Calculated properties

V3Cr5Ag2 (#123) / r²SCAN / heat of formation: 0.21 eV/atom
BaHfWO6 (#2) / r²SCAN / heat of formation: -3.12 eV/atom
Ti7Si (Im-3m) / r²SCAN / heat of formation: -0.15 eV/atom
Mn3Te4 (#12) / r²SCAN / heat of formation: -0.47 eV/atom
Ag2HfIrO5 (#14) / r²SCAN / heat of formation: -1.55 eV/atom
BaTiO (#129) / r²SCAN / heat of formation: -1.70 eV/atom
Au2Hf2O5 (C2/m) / r²SCAN / heat of formation: -2.41 eV/atom
RhSbO3(TeO3) (#1) / r²SCAN+rVV10 / heat of formation: -1.17 eV/atom
Be4SiO3N2 (Cmc21) / r²SCAN / heat of formation: -2.31 eV/atom
CuTi2MoO6 (#2) / r²SCAN+U / heat of formation: -2.35 eV/atom
OsSb2O7 (#9) / r²SCAN+rVV10 / heat of formation: -1.36 eV/atom
Ba2Sr2BiSbTe (#24) / r²SCAN+rVV10 / heat of formation: -1.48 eV/atom
Au2RuMoO6 (#143) / r²SCAN / heat of formation: -1.15 eV/atom
Ba2CuCoN2 (Pbcm) / r²SCAN / heat of formation: -0.52 eV/atom
Y7Zn2H10 (#139) / r²SCAN / heat of formation: -0.71 eV/atom
Tc4Os3Al (#12) / r²SCAN / heat of formation: -0.18 eV/atom
Ir5Bi (#147) / r²SCAN / heat of formation: 0.03 eV/atom
K3LaBi2Se6 (#12) / r²SCAN+rVV10 / heat of formation: -1.32 eV/atom
Ni3Pd5Te (#38) / r²SCAN / heat of formation: -0.06 eV/atom
Ca2TaWO6 (#14) / r²SCAN / heat of formation: -2.86 eV/atom
Sc2RhO5 (#15) / HSE / heat of formation: -2.56 eV/atom
Mn2PdAl (#139) / r²SCAN / heat of formation: -0.35 eV/atom
Hf2TaC2N (#164) / r²SCAN / heat of formation: -1.29 eV/atom
Ca3Ti3Cu4 (#38) / r²SCAN / heat of formation: -0.03 eV/atom